r2SCAN+rVV10 predicts that a single W adatom on 1.5% biaxially tensile-strained Ag(111) has a distance to the nearest Ag atom (at its lowest site) of 2.75 Å, a height above the clean surface's outermost atom (at its lowest site) of 2.09 Å, a Bader charge (at its lowest site) of 0.24 e, a magnitude of its Hirshfeld spin moment (at its lowest site) of 4.36 μB and an energy in the hcp hollow less that in the fcc hollow of 0.016 eV.